First-principles data

Formula & System & Functional & Remark & Result \\
\hline
the reaction AlHF2* → AlF2* + H* on Al-terminated Ni2Al3(10-11) & - & harmonic transition-state theory on RPBE//rev-vdW-DF2 & - & base-10 logarithm of the forward reaction rate constant in s⁻¹ at 200 °C 9.5; base-10 logarithm of the forward reaction rate constant in s⁻¹ at 300 °C 10.2; base-10 logarithm of the forward reaction rate constant in s⁻¹ at 400 °C 10.6; log₁₀(k_−1/s⁻¹), reverse step, per site with θ = 1 for each reacting adsorbate, T = 300 °C 10.4; log10 of the reactive uptake coefficient per gas-surface collision at T = 300 °C 0.0 \\
CH2C(CH)O* → CH2C(C)O* + H* on Al/Cu-terminated η2-CuAl(001) (axes b < c < a) & - & harmonic transition-state theory on rev-vdW-DF2 & this method missed its lab check on barriers & base-10 logarithm of the forward reaction rate constant in s⁻¹ at 200 °C -0.6; base-10 logarithm of the forward reaction rate constant in s⁻¹ at 300 °C 1.8; base-10 logarithm of the forward reaction rate constant in s⁻¹ at 400 °C 3.5; log₁₀(k_−1/s⁻¹), reverse step, per site with θ = 1 for each reacting adsorbate, T = 300 °C 5.2 \\
reaction HfCpCl3* → HfCpCl2* + Cl* on Hf/N-terminated HfN(100) & - & harmonic transition-state theory on optB88-vdW//rev-vdW-DF2 & the same calculation in rev-vdW-DF2 missed its lab check on barriers & base-10 logarithm of the forward reaction rate constant in s⁻¹ at 200 °C 9.5; base-10 logarithm of the forward reaction rate constant in s⁻¹ at 300 °C 10.0; base-10 logarithm of the forward reaction rate constant in s⁻¹ at 400 °C 10.4; log₁₀(k_−1/s⁻¹), reverse step, per site with θ = 1 for each reacting adsorbate, T = 300 °C 8.2; log10 of the reactive uptake coefficient per gas-surface collision at T = 300 °C 0.0 \\
the reaction AlCl3* → AlCl2* + Cl* on Al-terminated Al3Ti(110) precovered with 3.6 N(CH3)2 per nm² & 1.4 nm² cell & harmonic transition-state theory on RPBE//rev-vdW-DF2 & the barrier may be too high, as the path starts above the reactants' lowest state; may be too fast, as any rise to the separated fragments isn't counted & base-10 logarithm of the forward reaction rate constant in s⁻¹ at 200 °C -0.2; base-10 logarithm of the forward reaction rate constant in s⁻¹ at 300 °C 2.1; base-10 logarithm of the forward reaction rate constant in s⁻¹ at 400 °C 3.8; log10 γ (reaction probability per gas-phase collision with the surface, no blocking by the layer, 300 °C) -15.4 \\
reaction Hf(CH3)2Cp2* + H* → Hf(CH3)2(Cp)* + CpH* on Si-terminated HfSi(210) (axes b < c < a) & - & harmonic transition-state theory on r²SCAN+rVV10//rev-vdW-DF2 & the same calculation in rev-vdW-DF2 missed its lab check on barriers; only an estimate, as no saddle converged & log₁₀(k_1/s⁻¹), forward step, per site with θ = 1 for each adsorbed reactant, T = 200 °C 2.2; log₁₀(k_1/s⁻¹), forward step, per site with θ = 1 for each adsorbed reactant, T = 300 °C 4.0; log₁₀(k_1/s⁻¹), forward step, per site with θ = 1 for each adsorbed reactant, T = 400 °C 5.3; log₁₀(k_−1/s⁻¹), reverse step, per site with θ = 1 for each reacting adsorbate, T = 300 °C 1.2 \\
Al(acac)(CH3)2(ads) → Al(acac)(CH3)(ads) + CH3(ads) on Rh(100) & acac: acetylacetonate & harmonic transition-state theory on optB88-vdW//rev-vdW-DF2 & the same calculation in rev-vdW-DF2 missed its lab check on barriers & base-10 logarithm of the forward reaction rate constant in s⁻¹ at 200 °C 9.9; base-10 logarithm of the forward reaction rate constant in s⁻¹ at 300 °C 10.3; base-10 logarithm of the forward reaction rate constant in s⁻¹ at 400 °C 10.6; log₁₀(k_−1/s⁻¹), reverse step, per site with θ = 1 for each reacting adsorbate, T = 300 °C 5.2; log10 of the reactive uptake coefficient per gas-surface collision at T = 300 °C 0.0 \\
the reaction Ru(C6H6)(chd)* → Ru(chd)* + C6H6* on Ru(10-15) precovered with 5.9 CO per nm² & 1.69 nm² cell, chd: 1,3-cyclohexadiene & harmonic transition-state theory on RPBE//rev-vdW-DF2 & an adsorbate's ring lies on the surface, and has nearly left its metal; the barrier may be too high, as the path starts above the reactants' lowest state; may be too fast, as any rise to the separated fragments isn't counted & base-10 logarithm of the forward reaction rate constant in s⁻¹ at 200 °C 7.3; base-10 logarithm of the forward reaction rate constant in s⁻¹ at 300 °C 8.3; base-10 logarithm of the forward reaction rate constant in s⁻¹ at 400 °C 9.0 \\
Hacac* → acac* + H* on the Co/Si-terminated CoSi2(110) surface & Hacac: acetylacetone (enol), acac: acetylacetonate & harmonic transition-state theory on r²SCAN+rVV10//rev-vdW-DF2 & the same calculation in rev-vdW-DF2 missed its lab check on barriers & base-10 logarithm of the forward reaction rate constant in s⁻¹ at 200 °C 8.7; base-10 logarithm of the forward reaction rate constant in s⁻¹ at 300 °C 9.5; base-10 logarithm of the forward reaction rate constant in s⁻¹ at 400 °C 10.2; log₁₀(k_−1/s⁻¹), reverse step, per site with θ = 1 for each reacting adsorbate, T = 300 °C 3.8; log10 of the reactive uptake coefficient per gas-surface collision at T = 300 °C 0.0 \\
reaction IrCp(CO)2* → IrCp(CO)* + CO* on Ir(111) precovered with 1.2 (Cp) per nm² & in-plane cell area 1.61 nm² & harmonic transition-state theory on RPBE//rev-vdW-DF2 & an adsorbate's ring lies on the surface, and has nearly left its metal; may be too fast, as any rise to the separated fragments isn't counted & base-10 logarithm of the forward reaction rate constant in s⁻¹ at 200 °C 8.6; base-10 logarithm of the forward reaction rate constant in s⁻¹ at 300 °C 9.4; base-10 logarithm of the forward reaction rate constant in s⁻¹ at 400 °C 9.9 \\
splitting of surface-bound SiHCl3 into surface-bound SiCl3 and one hydrogen adatom on the Si termination of C54-TiSi2(111) precovered with CH3CH(CH3)O at an areal density of 4.4 nm⁻² & in-plane cell area 1.36 nm² & harmonic transition-state theory on r²SCAN+rVV10//rev-vdW-DF2 & the same calculation in rev-vdW-DF2 missed its lab check on clean surfaces' barriers; the surface itself rearranges; the layer rearranges into a lower form than its reference; the layer has a lower arrangement that the search missed; the barrier may be too high, as the path starts above the reactants' lowest state; counts from the reactant's rearranged layer; the top may be too high, as its layer is in a higher form than the reactant's; the search may have missed a lower arrangement of the layer; the barrier may be too low, as DFT didn't follow the whole path; may be too fast, as any rise to the separated fragments isn't counted & base-10 logarithm of the forward reaction rate constant in s⁻¹ at 200 °C -5.2; base-10 logarithm of the forward reaction rate constant in s⁻¹ at 300 °C -2.1; base-10 logarithm of the forward reaction rate constant in s⁻¹ at 400 °C 0.2 \\
the reaction CH2C(CH2)NH2* → CH2C(CH2)NH* + H* on Ni/Si-terminated NiSi(010) (axes b < a < c) & - & harmonic transition-state theory on optB88-vdW//rev-vdW-DF2 & the same calculation in rev-vdW-DF2 missed its lab check on barriers & base-10 logarithm of the forward reaction rate constant in s⁻¹ at 200 °C 5.2; base-10 logarithm of the forward reaction rate constant in s⁻¹ at 300 °C 6.5; base-10 logarithm of the forward reaction rate constant in s⁻¹ at 400 °C 7.4; log₁₀(k_−1/s⁻¹), reverse step, per site with θ = 1 for each reacting adsorbate, T = 300 °C 2.9 \\
reaction Al(iPr-amd)* → Al* + iPr-amd* on Al-terminated NiAl(100) & iPr-amd: N,N'-diisopropylacetamidinate & harmonic transition-state theory on r²SCAN+rVV10//rev-vdW-DF2 & the same calculation in rev-vdW-DF2 missed its lab check on barriers & base-10 logarithm of the forward reaction rate constant in s⁻¹ at 200 °C 5.4; base-10 logarithm of the forward reaction rate constant in s⁻¹ at 300 °C 6.9; base-10 logarithm of the forward reaction rate constant in s⁻¹ at 400 °C 7.9; log₁₀(k_−1/s⁻¹), reverse step, per site with θ = 1 for each reacting adsorbate, T = 300 °C 0.0 \\
reaction Zr(cyclo[CCHCHCHCH])(Cp)* → Zr(Cp)* + cyclo[CCHCHCHCH]* on Si-terminated ZrSi2(021) (axes c < a < b) & - & harmonic transition-state theory on r²SCAN+rVV10//rev-vdW-DF2 & the same calculation in rev-vdW-DF2 missed its lab check on barriers & base-10 logarithm of the forward reaction rate constant in s⁻¹ at 200 °C -7.3; base-10 logarithm of the forward reaction rate constant in s⁻¹ at 300 °C -3.7; base-10 logarithm of the forward reaction rate constant in s⁻¹ at 400 °C -1.1; log₁₀(k_−1/s⁻¹), reverse step, per site with θ = 1 for each reacting adsorbate, T = 300 °C 1.0 \\
reaction Cu(P(CH3)3)(Cp)* → Cu(cyclo[CCHCHCHCH])(P(CH3)3)* + H* on Cu(111) & - & harmonic transition-state theory on optB88-vdW//rev-vdW-DF2 & the same calculation in rev-vdW-DF2 missed its lab check on barriers & base-10 logarithm of the forward reaction rate constant in s⁻¹ at 200 °C -1.1; base-10 logarithm of the forward reaction rate constant in s⁻¹ at 300 °C 1.2; base-10 logarithm of the forward reaction rate constant in s⁻¹ at 400 °C 2.9; log10 of the reactive uptake coefficient per gas-surface collision at T = 300 °C -0.2 \\
reaction cyclo[CCCHCHCHCH]* → cyclo[CCCCHCHCH]* + H* on Si-terminated tetragonal WSi2(112) precovered with 14.5 Si per nm² & in-plane cell area 1.24 nm² & harmonic transition-state theory on RPBE//rev-vdW-DF2 & the surface itself rearranges; an adsorbed state may be short-lived; the barrier may be far too high, as the path may not begin at the reactant's lowest pose; the search may have missed a lower arrangement of the layer & base-10 logarithm of the forward reaction rate constant in s⁻¹ at 200 °C -12.2; base-10 logarithm of the forward reaction rate constant in s⁻¹ at 300 °C -7.9; base-10 logarithm of the forward reaction rate constant in s⁻¹ at 400 °C -4.8 \\
Al(CH3CH(CH2)CH3)3* + CuCl* → Al(CH3CH(CH2)CH3)3Cl* + Cu* on the Al/Cu-terminated (101) surface of θ-CuAl2 & - & harmonic transition-state theory on optB88-vdW//rev-vdW-DF2 & the same calculation in rev-vdW-DF2 missed its lab check on barriers; only an estimate, as no saddle converged & log₁₀(k_1/s⁻¹), forward step, per site with θ = 1 for each adsorbed reactant, T = 200 °C 7.0; log₁₀(k_1/s⁻¹), forward step, per site with θ = 1 for each adsorbed reactant, T = 300 °C 7.9; log₁₀(k_1/s⁻¹), forward step, per site with θ = 1 for each adsorbed reactant, T = 400 °C 8.5; log₁₀(k_−1/s⁻¹), reverse step, per site with θ = 1 for each reacting adsorbate, T = 300 °C 8.4 \\
the reaction SiClN(C(CH3)(NCH3))(CH3)* → Me-amd* + SiCl* on Sc/Si-terminated ScSi(010) (axes c < a < b) & Me-amd: N,N'-dimethylacetamidinate & harmonic transition-state theory on RPBE//rev-vdW-DF2 & the barrier may be far too high, as the path may not begin at the reactant's lowest pose & base-10 logarithm of the forward reaction rate constant in s⁻¹ at 200 °C 10.3; base-10 logarithm of the forward reaction rate constant in s⁻¹ at 300 °C 10.8; base-10 logarithm of the forward reaction rate constant in s⁻¹ at 400 °C 11.2 \\
reaction Co(acac)2* → Co(CH3C(O)CHC(CH2)O)(acac)* + H* on Co/Si-terminated CoSi(100) precovered with 3.8 I per nm² & 1.56 nm² cell, acac: acetylacetonate & harmonic transition-state theory on optB88-vdW//rev-vdW-DF2 & the same calculation in rev-vdW-DF2 missed its lab check on clean surfaces' barriers; a pose with a barely broken bond is lower; an adsorbed state may be short-lived; the barrier may be too high, as the path starts above the reactants' lowest state; the search may have missed a lower arrangement of the layer; may be too fast, as any rise to the separated fragments isn't counted & base-10 logarithm of the forward reaction rate constant in s⁻¹ at 200 °C -1.2; base-10 logarithm of the forward reaction rate constant in s⁻¹ at 300 °C 1.1; base-10 logarithm of the forward reaction rate constant in s⁻¹ at 400 °C 2.7 \\
reaction Ti(N(CH3)2)(NH3)(Cp)* → Ti(N(CH3)2)(Cp)* + NH3* on N/Ti-terminated TiN(100) & - & harmonic transition-state theory on optB88-vdW//rev-vdW-DF2 & the same calculation in rev-vdW-DF2 missed its lab check on barriers & base-10 logarithm of the forward reaction rate constant in s⁻¹ at 200 °C 12.4; base-10 logarithm of the forward reaction rate constant in s⁻¹ at 300 °C 12.4; base-10 logarithm of the forward reaction rate constant in s⁻¹ at 400 °C 12.5; log₁₀(k_−1/s⁻¹), reverse step, per site with θ = 1 for each reacting adsorbate, T = 300 °C 7.8 \\
reaction MoCp2Cl2* → Mo(cyclo[CCHCHCHCH])CpCl2* + H* on Mo(110) precovered with 11.4 H per nm² & in-plane cell area 1.75 nm² & harmonic transition-state theory on RPBE//rev-vdW-DF2 & an adsorbed state may be short-lived; may be too fast, as any rise to the separated fragments isn't counted & base-10 logarithm of the forward reaction rate constant in s⁻¹ at 200 °C -0.4; base-10 logarithm of the forward reaction rate constant in s⁻¹ at 300 °C 2.0; base-10 logarithm of the forward reaction rate constant in s⁻¹ at 400 °C 3.6 \\
reaction Ni(Me-amd)* → Ni* + Me-amd* on Si-terminated NiSi2(111) precovered with 15.6 Ni per nm² & 1.15 nm² cell, Me-amd: N,N'-dimethylacetamidinate & harmonic transition-state theory on r²SCAN+rVV10//rev-vdW-DF2 & the same calculation in rev-vdW-DF2 missed its lab check on clean surfaces' barriers; the saddle has no imaginary mode on a rigid slab & base-10 logarithm of the forward reaction rate constant in s⁻¹ at 200 °C 5.6; base-10 logarithm of the forward reaction rate constant in s⁻¹ at 300 °C 6.8; base-10 logarithm of the forward reaction rate constant in s⁻¹ at 400 °C 7.6; log₁₀(k_−1/s⁻¹), reverse step, per site with θ = 1 for each reacting adsorbate, T = 300 °C 9.6 \\
*MoP(PF3) → *MoP + *PF3 on β-Mo2N(001) (Mo/N-terminated) & - & harmonic transition-state theory on r²SCAN+rVV10//rev-vdW-DF2 & the same calculation in rev-vdW-DF2 missed its lab check on barriers; an earlier saddle may be higher; further bonds break past the saddle & base-10 logarithm of the forward reaction rate constant in s⁻¹ at 200 °C 7.3; base-10 logarithm of the forward reaction rate constant in s⁻¹ at 300 °C 8.2; base-10 logarithm of the forward reaction rate constant in s⁻¹ at 400 °C 8.9; log₁₀(k_−1/s⁻¹), reverse step, per site with θ = 1 for each reacting adsorbate, T = 300 °C 11.5 \\
surface Al(CH3)2Cl splitting into Al(CH3)Cl and CH3, all adsorbed, on Al/Co-terminated CoAl(110) precovered with 6.6 CH3 per nm² & in-plane cell area 0.91 nm² & harmonic transition-state theory on rev-vdW-DF2 & this method missed its lab check on clean surfaces' barriers; the layer rearranges into a higher form than its reference, and a lower one may exist; an adsorbed state may be short-lived; the barrier may be too high, as the path starts above the reactants' lowest state; the saddle has no imaginary mode on a rigid slab; may be too fast, as any rise to the separated fragments isn't counted & base-10 logarithm of the forward reaction rate constant in s⁻¹ at 200 °C 1.8; base-10 logarithm of the forward reaction rate constant in s⁻¹ at 300 °C 3.6; base-10 logarithm of the forward reaction rate constant in s⁻¹ at 400 °C 4.9 \\
Al(CH3CH(CH2)CH3)I* → AlI* + CH3CH(CH2)CH3* on the Al-terminated D0_23-ZrAl3(110) surface & - & harmonic transition-state theory on RPBE//rev-vdW-DF2 & - & base-10 logarithm of the forward reaction rate constant in s⁻¹ at 200 °C 6.9; base-10 logarithm of the forward reaction rate constant in s⁻¹ at 300 °C 7.8; base-10 logarithm of the forward reaction rate constant in s⁻¹ at 400 °C 8.5; log₁₀(k_−1/s⁻¹), reverse step, per site with θ = 1 for each reacting adsorbate, T = 300 °C 10.5 \\